Sn3VS7Te in P3m1 | r2SCAN+D3(BJ) | density of states within about 0.4 eV of the Fermi level: 0.191 states/eV per atom | spin polarisation near the Fermi level: 69.89 % | largest spin moment on one atom: 1.491 μB
ZrNbSiC in P-6m2 | HISS | density of states within about 0.2 eV of the Fermi level: 0.390 states/eV per atom
Ga5AlSb6 in P3m1 | PET-OMAD-S+D3(BJ) (machine-learned potential) | mean lattice thermal conductivity at 300 K: 18.21 W/(m K) | lattice thermal conductivity across the c axis at 300 K: 19.46 W/(m K) | lattice thermal conductivity along the c axis at 300 K: 15.72 W/(m K) | mean lattice thermal conductivity at 300 K with a single isotope of each element: 18.61 W/(m K)
Na2LiRhH6 in P-3m1 | PBEsol | energy of formation: -0.41 eV/atom
InGaAlBAs3N in P1 | PBEsol | mean electron mass: 0.19 m_e
SrC2 in P42/mnm | r2SCAN+rVV10 | lowest optical phonon at the zone centre (negative if imaginary): -80.05 cm⁻¹
ZnHfS3 in R-3c | PBEsol+U | computed band gap: 0.88 eV
Y4In3GaSe2 in Pm | PBEsol | energy of formation: -1.01 eV/atom
PtAgZn2 in Fm-3m | N12 | lowest optical phonon at the zone centre (negative if imaginary): 107.0 cm⁻¹
Cs2BaCd2Se4 in C2/m, +1.2% uniaxial strain along [100] | r2SCAN (remark: without LO-TO splitting) | top optical phonon: 193 cm-1
BaSrF2 in C2/m | PBEsol | highest zone-centre vibration of the computed cell: 280.8 cm⁻¹
LuSc3N4 in P-6m2 | r2SCAN | mean electron mass: 0.37 m_e
ZrWN in Imma | PET-MAD-S 1.6 (machine-learned potential) (remark: without LO-TO splitting) | top optical phonon: 568 cm-1
Pd2AuAl in P4/mmm | LDA | lowest optical phonon at the zone centre (negative if imaginary): 95.45 cm⁻¹
La2Cu2GeAl in P-6m2 | HSE06 | density of states within about 0.2 eV of the Fermi level: 0.385 states/eV per atom
MoNi in P4/mmm | PBEsol | density of states within about 0.2 eV of the Fermi level: 1.151 states/eV per atom | mean Fermi velocity: 3.801 10⁵ m/s | shear modulus (Hill average): 95.68 GPa | Young's modulus (Hill average): 255.7 GPa | elastic constant C11: 457.6 GPa | elastic constant C12: 112.5 GPa